Calculated properties

freestanding Hf0.5Zr0.5O2 membrane with (011) faces and 8 cation layers, derived from the polar oIII polymorph (Pca2_1), polar axis c, Hf and Zr in alternate planes, with 1 × (O replaced by NH) on each face per 37 Å² cell, faces named by its polarization as cut by HSE06 on r2SCAN+rVV10 geometries (remark: not checked against measurements; the film left that phase as it relaxed, and what it became depends on the search; sensitive to the arrangement of H) -> difference in vacuum energy level, positively poled face minus negatively poled face -0.03 eV
freestanding HfO2 membrane with (111) faces and 4 cation layers, derived from the polar oIII polymorph (Pca2_1), polar axis c, with 4 H2O taken up on each face and 1 × (H⁺ taken off on the positive face and H⁺ added on the negative face) per 45 Å² cell by r2SCAN on r2SCAN+rVV10 geometries (remark: not checked against measurements; some molecules are loosely bound and turn easily; sensitive to the arrangement of H) -> difference in vacuum energy level, positively poled face minus negatively poled face 0.94 eV
freestanding ZrO2 membrane with (111) faces and 5 cation layers, derived from the polar oIII polymorph (Pca2_1), polar axis c, with 2 H2O taken up on each face and 1 × (H⁺ taken off on the positive face and H⁺ added on the negative face) per 46 Å² cell by r2SCAN on r2SCAN+rVV10 geometries (remark: not checked against measurements; sensitive to the arrangement of H) -> difference in vacuum energy level, positively poled face minus negatively poled face -0.48 eV